Computed values

Calculations on InGa3Te3S [P3m1] (+1% biaxial strain in the (0001) plane) with r2SCAN+D3(BJ) yield a volume of 30 Å^3/atom.

Calculations on Mg2C3 [C2/m] with HSE06 (remark: without LO-TO splitting) yield an ω_max(Γ) of 1745 cm-1.

With r2SCAN, we obtain for Mg2HgZn3S6 [P3m1] a lowest q = 0 optical phonon frequency ν_opt (minus sign if imaginary) of 24.35 cm-1.

With r2SCAN, we obtain for MoIrGe [F-43m] a volume of 17 Å^3/atom.

Calculations on TaW5 [Cmmm] with r2SCAN yield a volume of 16 Å^3/atom.

Calculations on Be3ZnSeTe3 [R3m] with PBEsol yield a static dielectric constant ε0 of 9.

With rev-vdW-DF2, we obtain for antifluorite Li2Te [Fm-3m] (-1.5% biaxial strain in the (001) plane) a lowest q = 0 optical phonon frequency ν_opt (minus sign if imaginary) of 256.1 cm-1.

Calculations on YHfB4 [P6/mmm] with HSE06 yield a compression modulus of 212 GPa.

Calculations on In3AlAs4 [P3m1] (-0.75% biaxial strain in the (0001) plane) with PBEsol (remark: doubtful: the gap is so narrow that the bands may be crossed or inverted) yield a calculated band-gap energy of 0.1 eV.

Calculations on Zn2ZrO4 [Fd-3m] with r2SCAN+rVV10 yield a calculated Eg (direct) of 3.501 eV.

Calculations on K2NaLiS2 [P-4m2] with PBEsol yield an isotropic shear modulus μ (Hill approximation) of 15.05 GPa, a Young's modulus E in the Hill approximation of 38.36 GPa, an elastic stiffness c11 of 50.82 GPa, an elastic stiffness c12 of 13.26 GPa and an elastic stiffness c13 of 20.85 GPa.

Calculations on ZrTiAgCu [P4mm] with EAM (force field) yield a volume of 17 Å^3/atom.